{"formula": "scheelite scandium vanadate (001) surface", "case": "film 13.2 angstroms in thickness", "xc": "PET-MAD-S 1.6 (machine-learned potential)", "surface formation energy [J m-2]": 0.6}
{"formula": "InGaAlSb₃ (010) surface", "sg": "Amm2, #38", "case": "film 8.7 angstroms in thickness", "xc": "TM", "N(E) within ~0.2 eV of EF [states/eV per atom]": 0.328}
{"formula": "RbSmSe₂", "sg": "R3̄m, #166", "xc": "GGA-PBEsol", "N(E) within ~0.2 eV of EF [states/eV per atom]": 2.285, "Fermi velocity averaged over the Fermi surface [10⁵ m/s]": 0.508, "spin polarization ratio near the Fermi energy [%]": 99.99, "maximum atom-resolved spin moment [Bohr magnetons]": 5.315}
{"formula": "Zr₄CoPt (110) surface", "sg": "P4/mcc, #124", "case": "film 9.1 angstroms in thickness", "xc": "HSE", "remark": "doubtful: it includes the strain energy of another functional's geometry", "surface formation energy [J m-2]": 1.6}
{"formula": "BeZnSe₂", "sg": "Pmn2₁, #31", "xc": "r²SCAN", "theoretical bandgap energy [eV]": 2.9}
{"formula": "Ti6N", "sg": "P-31m", "case": "neutral N vacancy, 28-atom cell, N-rich", "xc": "r²SCAN", "energy of formation [eV]": 4.4}
{"formula": "NbPd₁₄Al", "sg": "P4/mmm, #123", "case": "neutral Nb-on-Pd antisite (site 1 of 5), 32-site supercell", "xc": "r2SCAN+SOC", "N(E) within ~0.4 eV of EF [states/eV per atom]": 0.765}
{"formula": "NpOs₂Si₂", "sg": "I4/mmm, #139", "xc": "HSE", "N(E) within ~0.2 eV of EF [states/eV per atom]": 0.407, "spin polarization ratio near the Fermi energy [%]": 3.43, "maximum atom-resolved spin moment [Bohr magnetons]": 3.617}
{"formula": "Ta₇Ir", "sg": "Pm3̄, #200", "case": "neutral Ir-on-Ta antisite (12-fold site), Ir-rich environment, 32 atoms per supercell", "xc": "GGA-PBEsol", "energy of formation [eV]": -2.4}
{"formula": "In₂Sb₂S₃Te₃", "sg": "Pm, #6", "case": "free-standing 2D crystal, 1 ML", "xc": "MGGAC", "N(E) within ~0.2 eV of EF [states/eV per atom]": 0.221}
{"formula": "Ti₂IrAl₃", "sg": "P6₃/mmc, #194", "case": "Ru-on-Ir substitution, substituted fraction x = 1/6", "xc": "HSE", "energy of substitution [eV]": 1.0}
{"formula": "Sn₄S₆SeTe", "sg": "R3m, #160", "case": "neutral Te self-interstitial, 24-atom supercell, referenced to the pure elements", "xc": "GGA-PBEsol", "remark": "doubtful", "energy of formation [eV]": 1.0}
{"formula": "Pd4CuAl3", "sg": "P4/mmm", "xc": "GGA-PBEsol", "remark": "doubtful", "N(E) within ~0.2 eV of EF [states/eV per atom]": 0.321}
{"formula": "Co₈Ga (001) surface", "sg": "I4/mmm, #139", "case": "film 5.2 angstroms in thickness", "xc": "GGA-PBEsol", "mean NN distance [Å]": 2.405, "separation of the film's two opposite outermost atomic planes [Å]": 3.675, "smallest interatomic separation [Å]": 2.389}
{"formula": "MnFeGe", "sg": "Pnma", "case": "(100) surface, 12.8 Å film", "xc": "vdW-DF-cx", "remark": "doubtful: it includes the strain energy of another functional's geometry", "surface formation energy [J m-2]": 2.6}
{"formula": "Ni₃Sn (100) surface", "sg": "I4/mmm, #139", "case": "film 7.5 angstroms in thickness", "xc": "HSE", "remark": "doubtful: it includes the strain energy of another functional's geometry", "surface formation energy [J m-2]": 1.8}
{"formula": "wurtz-stannite copper zinc silicon sulfide", "case": "Sb-on-Cu substitution, substituted fraction x = 1/8", "xc": "HISS", "theoretical width of the largest electronic gap close to EF [eV]": 2.004, "theoretical energy gap between occupied and unoccupied states [eV]": 2.004, "experimental value": "undoped Cu2ZnSiS4 (orthorhombic, wurtzite-derived, Pmn21): band gap = 3.04 eV"}
{"formula": "Hf5Sb4", "sg": "I4/m", "xc": "r²SCAN", "N(E) within ~0.4 eV of EF [states/eV per atom]": 0.817}
{"formula": "EuHg3", "case": "(0001) film, about 8 Å thick, with Y for the outermost Eu", "xc": "PBEsol+SOC", "net magnetization [μ_B/atom]": 0.6}
{"formula": "titanium orthosilicate (TiSiO₄)", "sg": "P4̄2₁m, #113", "xc": "r²SCAN", "V/N [A^3/atom]": 9}
{"formula": "Ga₃AlP₂Sb₂", "sg": "C2, #5", "case": "Te-on-P substitution, substituted fraction x = 1/8", "xc": "PET-OMAD-S (machine-learned potential)", "energy of substitution [eV]": 0.4}
{"formula": "Rh₂Sn (110) surface", "sg": "Pnma, #62", "case": "film 5.0 angstroms in thickness", "xc": "HSE12", "remark": "doubtful: it includes the strain energy of another functional's geometry", "surface formation energy [J m-2]": 1.9}
{"formula": "In₅PAs₄ (100) surface", "sg": "Imm2, #44", "case": "film 8.5 angstroms in thickness", "xc": "mBEEF", "VBM depth below vacuum [eV]": 5.4}
{"formula": "BaIn", "sg": "Cmcm, #63", "xc": "r²SCAN", "formation energy [eV/atom]": -0.6}